First-principles data

LAK on r2SCAN geometries run on a-In-Ga-O (cation ratio In:Ga = 1:2), In atom (bonded to 4 O; 3.12 Å from the defect) at interstitial H (charge -1; as H on metal; nearest metals In at 1.7 Å, In at 2.3 Å, Ga at 3.0 Å, In at 3.1 Å and Ga at 3.1 Å) (remark: such values missed their lab check, which had only other elements; a learned potential made the glass; usually not the lowest form at this charge) finished: ¹¹⁵In quadrupolar coupling constant C_Q = -291 MHz
HSE06 on r2SCAN geometries run on a-In-Zn-O (cation ratio In:Zn = 1:3), In atom (with a share of the trapped electrons; neighbours O at 2.20, 2.28, 2.29, 2.30 and 2.47 Å; nearest metal Zn at 2.68 Å; 2.16 Å from the defect) at an O vacancy holding one H (charge -1; as H on metal; the missing O was bonded to 1 In and 3 Zn; nearest metals Zn at 1.9 Å, Zn at 2.0 Å, Zn at 2.1 Å, In at 2.2 Å and Zn at 3.1 Å) (remark: such values missed their lab check, which had only other elements; a learned potential made the glass; it may ionize in a larger cell; metals trap two of the electrons, and in HSE06 such forms are almost never as stable as charge +1) finished: ¹¹⁵In quadrupolar coupling constant C_Q = -268 MHz, EFG tensor asymmetry = 0.55